vacancy-ordered double perovskite Br6Rb2Sn (space group Fm-3m)
functional: r2SCAN+rVV10
volume: 33 Å³/atom

BrGaO (space group Pmmn)
functional: HSE06
calculated bandgap energy: 3.9 eV

rock-salt LaP (space group Fm-3m), (100) surface
functional: PBE
surface energy per unit area: 0.6 J/m²

zinc tin fluoride (Zn2SnF6) (space group P-31m)
functional: r2SCAN
calculated bandgap energy: 3.5 eV